{"compound": "La3AgIn2S8", "space_group": "I-42d, tetragonal", "method": "r2SCAN meta-GGA", "bulk modulus K [GPa]": 55}
{"compound": "Zn3Mn3GeReN8", "space_group": "R3m", "method": "r2SCAN meta-GGA", "bulk modulus K [GPa]": 142}
{"compound": "Y3Sb2Te3", "space_group": "I4/mmm", "method": "r²SCAN+rVV10", "bulk modulus K [GPa]": 59}
{"compound": "Al6Sb4O15", "space_group": "P3", "method": "r2SCAN meta-GGA", "bulk modulus K [GPa]": 42}
{"compound": "Ti2SnO6", "space_group": "P321, trigonal", "method": "r2SCAN meta-GGA", "bulk modulus K [GPa]": 219}
{"compound": "Ni2PdO4", "space_group": "Cmmm, orthorhombic", "method": "r²SCAN+U", "bulk modulus K [GPa]": 144}
{"compound": "Ni2RuIr2", "space_group": "C2/m, monoclinic", "method": "r²SCAN+rVV10", "bulk modulus K [GPa]": 321}
{"compound": "LiAuSn", "space_group": "P63/mmc, hexagonal", "method": "r2SCAN meta-GGA", "bulk modulus K [GPa]": 70}
{"compound": "SbAsSe2S", "space_group": "P21/c, monoclinic", "method": "r²SCAN+rVV10", "bulk modulus K [GPa]": 20}
{"compound": "RhVO4", "space_group": "Imma, orthorhombic", "method": "r²SCAN+U", "bulk modulus K [GPa]": 157}
{"compound": "Gd2O3", "space_group": "R-3c, rhombohedral", "method": "r2SCAN meta-GGA", "bulk modulus K [GPa]": 137, "measured": "Gd2O3 (cubic C-type, Ia-3): bulk modulus 118 GPa (Birch-Murnaghan fit with free pressure derivative 13.9, uncertainty 21 GPa, high-pressure XRD)"}
{"compound": "Li4Mg4Pt3AuIn4", "space_group": "P-43m", "method": "DFT (PBEsol)", "bulk modulus K [GPa]": 88}